AgCo4Ir (P4/mmm) / PET-OMat-S (machine-learned potential) / lowest optical phonon at the zone centre (negative if imaginary): 76.03 cm⁻¹
ordered Mg0.25Cd0.75Se0.25S0.25Te0.5 (Cm) / MS-B86bl / calculated smallest direct gap: 1.145 eV
Cu3Ag3Sn2Sb2 (Pm) / HSE06 / formation energy: 0.07 eV per atom
CoCuNi2Pt4 (P4mm) / r²SCAN / formation energy: -0.15 eV per atom